1. O vacancy in low-density a-InGaZnO4 (density 5.24 g/cm³), 168-atom supercell, sample 5: HSE06 (relaxed in HSE06) + transition-state theory with r²SCAN prefactors (remark: a learned potential made the glass; not checked against measurements; the highest saddle's energy is only estimated; corrected for the glass's own relaxation) log₁₀(D / cm² s⁻¹) in charge state +2 at 100 °C -28.3, log₁₀(D / cm² s⁻¹) in charge state +2 at 200 °C -22.3, log₁₀(D / cm² s⁻¹) in charge state +2 at 300 °C -18.3, log₁₀(D / cm² s⁻¹) in charge state +2 at 400 °C -15.6